{"compound": "Sr2Ag2Ge", "system": "(010)-oriented slab, roughly 12 angstroms thick, using the ordered phase's crystallographic axes, outermost silver atoms replaced by zinc", "method": "HSE06", "computed E_gap [eV]": 0.00}